Computed values

We ran DFT (r2SCAN) on Ag3PdCa2 (space group Cm) and found that its resistivity times mean free path along worst axis is 23.0 ×10⁻¹⁶ Ω m².

We ran DFT (r2SCAN) on Al4PtRu2Ni (space group R-3m) and found that its resistivity times mean free path along worst axis is 18.1 ×10⁻¹⁶ Ω m².